Calculated properties

According to HSE12s, Ti substituting for Hf in HfSb2 (space group I4/mcm) (1 in 8) has an electronic density of states near the Fermi level (within about 0.4 eV) of 0.245 states/eV per atom.
At the TM level, an I atom occupying a Se lattice site (next to 3 Zr) in PtZrSe2Te2 (space group P3m1) (1 in 8) shows an electronic density of states near the Fermi level (within about 0.4 eV) of 0.302 states/eV per atom.
According to PBEsol+SOC, AgVTiZr3 (space group I4/mmm) (remark: doubtful) has an electronic density of states near the Fermi level (within about 0.4 eV) of 1.256 states/eV per atom, a largest atomic spin magnetic moment of 1.100 μB and a maximum on-site orbital magnetic moment (absolute value) of 0.031 μB.
At the PBEsol level, CuIr4SrBaSb3 (space group I2_12_12_1) shows an electronic density of states near the Fermi level (within about 0.4 eV) of 0.538 states/eV per atom and an E_mix (ref. Sr2Ir4CuSb3 and Ba2Ir4CuSb3, both P-4m2) of 0.240 meV atom⁻¹.
At the LDA level, TaRuCu2Pt2 (space group Imm2) shows an electronic density of states near the Fermi level (within about 0.4 eV) of 0.813 states/eV per atom.
At the vdW-DF-cx level, a Zn atom occupying a Ga lattice site in GaIr3Y2 (space group R-3m) (1 in 4) shows an electronic density of states near the Fermi level (within about 0.4 eV) of 0.655 states/eV per atom.
At the r2SCAN level, a neutral Zn vacancy defect (5-fold site) in SnIn4Zn3Ba2 (space group P-4m2) (30-atom cell) shows an electronic density of states near the Fermi level (within about 0.4 eV) of 0.398 states/eV per atom.
According to BEEF-vdW, a neutral Sc vacancy defect in Al9Sc2Mg (space group P4/mmm) (48-atom cell) has an electronic density of states near the Fermi level (within about 0.4 eV) of 0.363 states/eV per atom.
According to SOGGA, La5TlSeS3 (space group Cm) has an electronic density of states near the Fermi level (within about 0.4 eV) of 0.489 states/eV per atom and an E_mix (ref. La5TlSe4 and La5TlS4, both I4/m) of 4.615 meV atom⁻¹.
At the PBEsol level, DyPdBi (space group F-43m) shows an electronic density of states near the Fermi level (within about 0.4 eV) of 2.017 states/eV per atom, a spin polarisation in the vicinity of the Fermi level of -88.99 % and a largest atomic spin magnetic moment of 4.744 μB.
According to PBEsol, Co5Fe3 (space group R-3m) has an electronic density of states near the Fermi level (within about 0.4 eV) of 0.984 states/eV per atom, a spin polarisation in the vicinity of the Fermi level of -65.83 % and a largest atomic spin magnetic moment of 2.729 μB.
At the GAM level, SrZn2 (space group P63/mmc) shows an electronic density of states near the Fermi level (within about 0.4 eV) of 0.548 states/eV per atom.